| Compound | Case | Method | Remark | Shift of the onset of the O K-edge absorption (relative to the same atom without the defect) [eV] | Shift of the centroid of the O K-edge absorption (relative to the same atom without the defect) [eV] |
|---|---|---|---|---|---|
| amorphous In-Zn mixed oxide with a molar In-to-Zn ratio of 2:1 | O atom (of a hydroxyl; neighbours Zn at 2.05 Å (which has 4 O), In at 2.21 Å (6 O), Zn at 2.30 Å (5 O); H at 0.996 Å; 1.0 Å from the defect) at interstitial H (charge +1; as a hydroxyl; nearest metals Zn at 2.4 Å, In at 2.7 Å, In at 2.7 Å, Zn at 2.8 Å and In at 2.9 Å) | LAK with a full core hole on r2SCAN geometries | such values missed their lab check; a learned potential made the glass; includes a lasting rearrangement of the glass | 1.72 | 0.76 |
| low-density a-InGaZnO4 (ρ = 5.53 g/cm³) | O atom (of a hydroxyl; neighbours In at 2.18 Å (which has 6 O), In at 2.25 Å (6 O); H at 0.967 Å; 0.97 Å from the defect) at interstitial H (charge +1; as a hydroxyl; nearest metals In at 2.7 Å, In at 2.8 Å, In at 3.0 Å, Ga at 3.2 Å and Ga at 3.3 Å) | r2SCAN with half a core hole | such values missed their lab check; a learned potential made the glass; includes a lasting rearrangement of the glass | 1.75 | 1.13 |
| amorphous In-Ga-Zn-O (In:Ga:Zn = 1:3:2) | O atom (of a hydroxyl; neighbours Ga at 1.95 Å (which has 5 O), Ga at 1.99 Å (5 O); H at 0.974 Å; 0.97 Å from the defect) at interstitial H (charge +1; as a hydroxyl; nearest metals Ga at 2.5 Å, Ga at 2.5 Å, Ga at 3.3 Å, Zn at 3.4 Å and Ga at 3.5 Å) | LAK with a full core hole on r2SCAN geometries | such values missed their lab check; a learned potential made the glass | 2.03 | 0.38 |
| amorphous In-Ga-Zn-O (In:Ga:Zn = 2:1:1) | O atom (of a hydroxyl; neighbours In at 2.08 Å (which has 6 O), In at 2.29 Å (6 O), In at 2.51 Å (7 O); H at 0.982 Å; 0.98 Å from the defect) at interstitial H (charge +1; as a hydroxyl; nearest metals Zn at 2.5 Å, In at 2.5 Å, Ga at 2.7 Å, In at 2.7 Å and In at 2.9 Å) | r2SCAN with a full core hole | such values missed their lab check; a learned potential made the glass; includes a lasting rearrangement of the glass | 1.84 | 0.84 |